Sb4Se3Te3(010) slab (space group No. 12), 8.3 Å slab / TPSS / EA 3.94 eV
Sn2PtSSe5 (space group No. 8), 2D sheet, 2-layer slab / DFT-PBE (remark: doubtful) / EA 4.87 eV
Sb2SSeTe (space group No. 160), 2D sheet, number of layers: 1 / PBEsol+D3 (remark: doubtful) / EA 4.35 eV
monoclinic InGaO3 (space group C2/m), (100) surface, 12.7 Å film / DFT-PBEsol / EA 4.93 eV
BiSbI5Br, 2D sheet / DFT-PBEsol (remark: doubtful) / EA 3.93 eV
HgZnF4, (100) slab, thickness ≈ 10 Å, indexed as {110} in the underlying tetragonal cell / WC / EA 5.93 eV
InGaTe2, 2D sheet / DFT (LDA) (remark: doubtful) / EA 4.42 eV
monoclinic hafnia(010) slab, 10.3 Å slab / DFT (LDA) / EA 2.04 eV; vs expt.: HfO2 (phase not stated): electron affinity = 2.5 eV
Sr2HfTiO6(100) slab (space group No. 87), 5.6 Å slab / DFT-PBE / EA 1.78 eV
wurtzite AlN (space group P63mc), (10-10) surface, 5.4 Å film / PBEsol+D3(BJ) / EA 3.11 eV; vs expt.: AlN (wurtzite, P63mc): electron affinity = 1.9 eV (298 K)
In2Al3As5(11-20) slab (space group No. 160), 8.3 Å slab / DFT-PBE / EA 3.90 eV
W2Se3S (space group No. 8), 2D sheet, 2-layer slab / DFT (LDA) (remark: doubtful) / EA 4.03 eV